First-principles data

At the LDA level, monoclinic O3PbSi [Cm, #8] shows a mean distance from Si to its 4 nearest neighbours of 1.707 Å.
According to GGA-PBE, Li8SiGeO8 [Amm2] has a mean distance from Si to its 4 nearest neighbours of 1.665 Å.
According to GGA-PBEsol, monoclinic CGeO6Si [P2, #3] has a mean distance from Si to its 4 nearest neighbours of 1.611 Å and a mean distance from C to its 4 nearest neighbours of 1.380 Å.
According to GGA-PBEsol, Ge3SnSi2N8 [Pm] has a mean distance from Si to its 4 nearest neighbours of 1.769 Å and a mean distance from Sn to its 4 nearest neighbours of 1.986 Å.
At the r²SCAN level, monoclinic C3Si [C2, #5] shows a mean distance from Si to its 4 nearest neighbours of 1.885 Å and a mean distance from C to its 4 nearest neighbours of 1.736 Å.
According to r²SCAN, SiC [Cm] has a mean distance from Si to its 4 nearest neighbours of 1.953 Å and a mean distance from C to its 4 nearest neighbours of 1.861 Å.
At the LDA level, Zn4Si3GeN8 [P1] shows a mean distance from Si to its 4 nearest neighbours of 1.746 Å.
At the GGA-PBE level, Sn3Si3Ge10 [Imm2] shows a mean distance from Si to its 4 nearest neighbours of 2.499 Å.